DFT results

TASK predicts that N on O's site near the interface of amorphous Al2O3 on amorphous InGaZn4O7 (6.4 Å into the amorphous InGaZn4O7 from interface 1) (remark: one site in one model; shallow levels aren't counted; includes a wider rearrangement of the stack) has a stable charge state at the a-InGaZn4O7 VBM of 3 e and a most stable charge state when E_F lies at the CBM of a-InGaZn4O7 of -1 e. TASK gives N_O with added H near the a-HfO2/a-InGaZn4O7 interface (0.5 Å into the a-InGaZn4O7 from interface 1) (remark: one site in one model; shallow levels aren't counted; the passivant doesn't stay bonded at the defect; a nearby site is lower; a lower state of another sort isn't counted; includes a wider rearrangement of the stack; its depth differs with its charge) a stable charge state at the a-InGaZn4O7 VBM of 4 e and a most stable charge state when E_F lies at the CBM of a-InGaZn4O7 of 0.00 e.